Simulation summary

When a C vacancy with added 3 H near the interface of SiO2 on the polar faces of 4H-SiC (3.8 Å deep in 4H-SiC, interface 1, Si-face (0001) 4H-SiC/SiO$_2$) is calculated with r2SCAN (remark: one site in one model; shallow levels aren't counted), the thermodynamically stable charge state with E$_F$ at the 4H-SiC valence band maximum is 1 e and the most stable charge state when E$_F$ lies at the CBM of 4H-SiC is -1 e.